Task: estimate the DFT-PBEsol result for bismuth niobate (BiNbO4) (space group Cmmm) (at 4 GPa).
Answer: maximum distance from O to its first-shell neighbors 2.035 Å and ΔV/V0 -2.352 %

Q: What does DFT (r2SCAN) give for rock-salt HfN (space group Fm-3m) (-1% biaxial strain in the (001) plane)?
A: The calculated bandgap energy is 0.0 eV.
In the lab, unstrained HfN (Fm-3m) shows a band gap of 0 eV (a metal, no gap).